Simulation summary

CuNi2(PO4)2 (space group P-1)
functional: r2SCAN+U
stiffness matrix element C<sub>11</sub>: 179 GPa
stiffness matrix element C<sub>12</sub>: 70.7 GPa
stiffness matrix element C<sub>13</sub>: 74.4 GPa
stiffness matrix element C<sub>22</sub>: 161 GPa
stiffness matrix element C<sub>23</sub>: 77.5 GPa
stiffness matrix element C<sub>33</sub>: 207 GPa